ωB97M-V//ωB97X-D3(BJ) run on gas-phase dissociation Si(O)MeCl⁺ → Si(O)Me⁺ + Cl (remark: not checked against measurements) finished: dissociation energy at 0 K = 2.65 eV
DFT-r2SCAN run on ordered Sc0.125Al0.875N (Cm, no. 8), Ti dopant on an Al site (Ti_Al), ordered alloy, Wyckoff position 2a, coordinated by 4 N at an average distance of 1.91 Å (remark: the spin is unsure) finished: unpaired electrons (charge +1) = 0.0, unpaired electrons (charge 0) = 1, unpaired electrons (charge -1) = 2, local moment on the Ti atom (charge 0, in its PAW sphere) = 0.82 μB, local moment on the Ti atom (charge -1, in its PAW sphere) = 1.17 μB
DFT-HSE06 run on 4H-SiC (P63mc), C on Si's site next to a vacancy of Si, 4H polytype, charge -1, spin 3/2, on the hexagonal site of Si and the quasi-cubic site of Si, about Cs symmetry, nucleus: Si with 4 C at 1.87 to 1.92 Å, 1.88 Å from the atom with the most spin, mean of 2 alike finished: net spin on the atom (in its Voronoi cell) = 0.006 electrons, net s spin on the atom (in its PAW sphere) = -0.004 electrons, net p spin on the atom (in its PAW sphere) = -0.009 electrons, net d spin on the atom (in its PAW sphere) = 0.010 electrons
scalar-relativistic CCSD(T) run on single gas-phase pair of neutral H and K atoms, lowest electronic state found, relative to the separated-atom limit (remark: not checked against measurements) finished: interaction energy (0.3 Å apart) = 239.1 eV, interaction energy (0.35 Å apart) = 174.4 eV, interaction energy (0.4 Å apart) = 128.8 eV, interaction energy (0.45 Å apart) = 96.08 eV, interaction energy (0.5 Å apart) = 72.46 eV, interaction energy (0.6 Å apart) = 42.86 eV
ωB97X-D3(BJ) run on gaseous Ru(CO)3(PH3), name: tricarbonyl(phosphine)ruthenium finished: shortest Ru-C distance (center to ligand) = 1.898 Å, longest Ru-C distance (center to ligand) = 1.907 Å, Ru-P distance = 2.329 Å, smallest C-Ru-C angle = 91 degrees, largest C-Ru-C angle = 139 degrees, smallest C-Ru-P angle = 90 degrees
transition-state theory on optB88-vdW//r2SCAN+rVV10 run on amorphous Si2N2O with 1.7 NH2, 3.4 OH and 3.4 NH per nm², PH3 adsorbed, 1.18 nm² cell, gas at 10 Pa (remark: not checked against measurements; one patch of a glass that a learned potential made; the slab has a lower form) finished: log10 of the equilibrium fractional coverage by the intact molecule, ignoring reactions (250 °C) = -7.2
harmonic transition-state theory on RPBE//rev-vdW-DF2 run on CCH2CH2CCCH2CHC* → CCH2CH2C* + CCH2CHC* on Ir(211) precovered with 3.7 O atoms/nm², in-plane cell area 1.09 nm² finished: log10 of the backward rate constant in s⁻¹ (300 °C, per site at unit coverages) = 3.5
DFT-HSE06 run on m-zirconia, C at an interstitial site (C_i), charge +3, spin 1/2, about C1 symmetry, nucleus: O with 1 C at 1.39 Å and 3 Zr at 2.26 to 2.32 Å, 1.39 Å from the atom with the most spin (remark: this charge is never the stable one) finished: principal ¹⁷O hyperfine value (smallest in size) = -9.55 MHz, principal ¹⁷O hyperfine value (middle in size) = -10.7 MHz, principal ¹⁷O hyperfine value (largest in size) = -51.0 MHz, core-polarization part of the isotropic ¹⁷O hyperfine coupling = 9.37 MHz
a mean-field microkinetic model on optB88-vdW//rev-vdW-DF2 (worse than guessing on published processes) run on thermal ALD of IrAl on Al/Ir-terminated IrAl(110) using Ir(CH2CHCH2)3 and then Al(CH3)3, doses: 10 Pa for 2 s then 100 Pa for 10 s, with 5 s purges (remark: this model missed its lab check; the model has no sink for the precursor's carbon, so any that stays limits growth; no growth of IrAl, with solid C favoured; that may be false, as this functional puts deposition too far uphill) finished: net Al growth per cycle (100 °C) = 0.00 atoms/nm², net Ir growth per cycle (100 °C) = 0.00 atoms/nm², net Al growth per cycle (200 °C) = 0.00 atoms/nm², net Ir growth per cycle (200 °C) = 0.00 atoms/nm², net Al growth per cycle (400 °C) = 0.00 atoms/nm², net Ir growth per cycle (400 °C) = 0.00 atoms/nm²
PW6B95-D3(BJ)//ωB97X-D3(BJ) run on abstraction reaction SiH2I2 + CH3 → SiHI2 + CH4 in the gas phase finished: reaction enthalpy at 298 K = -85.1 kJ/mol
RPBE run on a single Mo adatom on Co(0001) with Ta in a quarter of its top layer (remark: the added element's arrangement is assumed) finished: distance to the nearest Co atom (at its lowest site) = 2.24 Å, height above the clean surface's outermost atom (at its lowest site) = 1.54 Å, Bader charge (at its lowest site) = 0.25 e, magnitude of its Hirshfeld spin moment (at its lowest site) = 0.40 μB
HSE06 ΔSCF on r2SCAN+rVV10 geometries run on AlN(0001), with NH2 on three in four of the top Al atoms and NH3 on the rest, Hf atom (bonded to 4 Cl, and to 3 N of the surface) of intact adsorbed HfCl4, coverage 1.00 per nm² (remark: its lab check passed, but had no case like this; the slab has an unscreened polarization field; the slab's own field lowers the top's lines by roughly 0.55 eV against the substrate's; its calibration, in a metal, may not carry over; less sure for a transition metal in a compound) finished: core-level Hf 4f7/2 binding energy (from the vacuum level of the adsorbate-free surface, calibrated to one measured line) = 20.37 eV
r2SCAN-D4//ωB97X-D3(BJ) run on the gas-phase dissociative electron attachment e⁻ + Al(SiH3)3 → Al(SiH3)2 + SiH3⁻ (remark: not checked against measurements) finished: thermochemical threshold energy at 0 K = 1.39 eV
DFT-HSE06 run on (O2)_i in amorphous In–Ga–Zn–O (In:Ga:Zn = 1:2:1), EF = E_CBM, with respect to O2(g), site bordering a void, geometry at charge 0: spin-triplet O2, both O atoms without metal bonds (remark: a learned potential made the glass; not checked against measurements, and a related check on crystals missed; without dispersion; one site in one model; includes a lasting rearrangement of the glass) finished: formation energy (charge -2) = -0.89 eV
DLPNO-CCSD(T)/CBS//B3LYP-D4 plus ωB97M-V/SMD solvation run on oxidation of GeH2(SiH3)–SiH3 (SiGe model cluster) at the Ge–Si bond by CH3COOOH(aq), etchant conc. 1 M, single-step oxidation, 3 added explicit H₂O (remark: this method missed its lab check; the change with temperature is unreliable; ωB97M-V's barriers for Ge and SiGe are far above those from measured etch rates) finished: log10 of the Eyring rate per bond in s⁻¹ (80 °C, 1 mol/L of etchant) = -5.6
DD-PBE0 on HSE06 geometries run on bixbyite indium oxide (Ia-3, no. 206), Li dopant on an In site (Li_In), charge -1, spin 1/2, on the In site with 6 O at a mean 2.19 Å, about C1 symmetry, nucleus: In with 6 O at 2.13 to 2.28 Å, 4.77 Å from the atom with the most spin (remark: this charge is never the stable one) finished: quadrupole coupling eQVzz/h of ¹¹⁵In = -95.0 MHz, net spin on the atom (in its Voronoi cell) = 0.000 electrons
ωB97M(2)//PBE0-D3(BJ) run on gas-phase reaction CH2CCHCCH → CHCCHCCH + H (remark: not checked against measurements) finished: reaction enthalpy at 298 K = 357.1 kJ/mol
ωB97M-V/SMD//B3LYP-D4 run on the aqueous cleavage of the Ge-O bond of GeH3-OH by HCl, 3 further explicit waters, etchant at 1 mol/L, its parts already together, an alternative to the lowest path found, direct path with no adduct (remark: this method missed its lab check) finished: Gibbs energy barrier at 25 °C (largest rise from the reactants or any minimum reached first) = 42.2 kJ/mol
RPBE run on Pt_3 adsorbed on O-for-N substituted TiN(111) (the next N layer fully replaced by O), most favorable adsorption geometry found, cluster unreacted with the surface (remark: the same calculation in r2SCAN+rVV10 missed its lab check; a much lower form may have been missed; rests on an intact structure that is metastable against reacting with the surface; a cluster reacted with the surface in this method; an idealized termination) finished: energy per atom relative to the bulk metal = 2.23 eV, binding energy per atom against free atoms (positive if bound) = 2.60 eV
PBEsol ΔSCF on r2SCAN+rVV10 geometries run on clean MgO(100), N atom (bonded to 2 H and N, and to Mg of the surface; one of 2 alike) of intact adsorbed N2H4, surface concentration Γ = 0.71 nm⁻² finished: core-level N 1s binding energy (from the vacuum level of the adsorbate-free surface, calibrated to one measured line) = 405.74 eV
r2SCAN+rVV10 run on (0001)-oriented wurtzite GaN between shorted (111)-oriented platinum electrodes, 8 cation monolayers numbered in the direction of the polarization, single-domain state, abrupt contacts to face-centred cubic Pt strained onto the film (remark: not checked against measurements) finished: out-of-plane polar cation-anion offset in cation plane 7 = 0.64 Å, out-of-plane polar cation-anion offset in cation plane 8 = 0.69 Å
HSE06+rVV10 on r2SCAN+rVV10 geometries run on single Pt atom on freestanding 1H-phase MoSe2 monolayer with two Se vacancies on opposite faces at nearest sites (remark: not checked against measurements; the top is a crossing of two electronic states; leaving the opening costs more) finished: barrier to pass through the sheet from where it lands = 1.29 eV
DFT-PBEsol run on fcc Al Σ3 (55-1)/(117) [1-10] asymmetric tilt grain boundary (remark: the same calculation in r2SCAN missed its lab check) finished: grain boundary energy = 0.333 J/m²
harmonic transition-state theory on RPBE//rev-vdW-DF2 run on the reaction CH2NH* → CH2* + NH* on Mo(111) finished: log10 of the forward rate constant in s⁻¹ (200 °C) = 3.0, log10 of the forward rate constant in s⁻¹ (300 °C) = 4.8, log10 of the forward rate constant in s⁻¹ (400 °C) = 6.1, log10 of the backward rate constant in s⁻¹ (300 °C, per site at unit coverages) = 1.0, log10 of the reaction probability per collision from the gas (300 °C) = 0.0
DFT-r2SCAN run on zincblende GaN with 16.7% Lu cation substitution, zero pressure, one Ga40Lu8N48 SQS (remark: the same calculation in HSE06 missed its lab check) finished: calculated band gap (counting any defect levels) = 2.4 eV
DD-PBE0 on HSE06 geometries run on alpha-Al2O3 (R-3c), Fe on Al's site, charge 0, spin 5/2, about C3 symmetry, nucleus: Al with 6 O at 1.85 to 1.98 Å, 3.47 Å from the atom with the most spin, mean of 3 alike (remark: the sign means little, as η is near 1) finished: quadrupole coupling eQVzz/h of ²⁷Al = 2.31 MHz
DFT-PBEsol run on Ca2MgPt2 (Immm, no. 71) (remark: not checked against measurements) finished: squared Drude plasma energy (along a) = 27.1 eV², squared Drude plasma energy (along b) = 28.9 eV², squared Drude plasma energy (along c) = 16.8 eV²
scalar-relativistic MP2 run on single gas-phase pair of neutral Si and Re atoms, lowest electronic state found, relative to the separated-atom limit (remark: not checked against measurements; lacks spin-orbit coupling, which matters here) finished: interaction energy (0.9 Å apart) = 186.8 eV, interaction energy (1 Å apart) = 117.0 eV, interaction energy (1.1 Å apart) = 73.81 eV, interaction energy (1.3 Å apart) = 29.98 eV, interaction energy (1.5 Å apart) = 10.28 eV, interaction energy (1.6 Å apart) = 4.976 eV
HSE06 on r2SCAN geometries run on amorphous In-Ga-Zn oxide (In:Ga:Zn = 3:1:2), In atom (bonded to 5 O; 3.32 Å from the defect) at an O vacancy holding two H (charge 0; as two H on metals; the missing O was bonded to 2 In and 1 Ga; nearest metals In at 1.8 Å, Ga at 2.1 Å, In at 2.4 Å, Ga at 3.1 Å and Zn at 3.4 Å) (remark: such values missed their lab check, which had only other elements; a learned potential made the glass; includes a lasting rearrangement of the glass) finished: quadrupole coupling C_Q of ¹¹⁵In = -127 MHz
transition-state theory on HSE06-D3(BJ)//r2SCAN+rVV10 run on Cu2O(100) slab with 5.6 bridge-bonded OH per nm² (native Cu oxide model), reaction Hacac → acac* + H* (by O-H scission; Hacac = acetylacetone (enol)), 10 Pa gas pressure, 1.43 nm² cell (remark: r2SCAN+rVV10 missed its lab check on sticking probabilities; with estimated vibrations) finished: log10 of the rate constant of the reaction from the adsorbed state in s⁻¹ (250 °C) = 3.1
DFT-r2SCAN run on an O vacancy with added H near the interface of amorphous HfO2 on amorphous InGaZnO4, 2.4 Å into the amorphous InGaZnO4 from interface 1 (remark: one site in one model; includes a wider rearrangement of the stack; not checked against measurements) finished: binding energy (positive if bound) relative to a free H atom (charge +1 before and after) = 2.78 eV
scalar-relativistic Hartree-Fock run on single gas-phase pair of neutral Be and S atoms, lowest electronic state found, relative to the separated-atom limit (remark: not checked against measurements) finished: interaction energy (0.3 Å apart) = 735.6 eV, interaction energy (0.35 Å apart) = 519.5 eV, interaction energy (0.4 Å apart) = 372.9 eV, interaction energy (0.45 Å apart) = 272.5 eV, interaction energy (0.5 Å apart) = 202.9 eV, interaction energy (0.6 Å apart) = 119.5 eV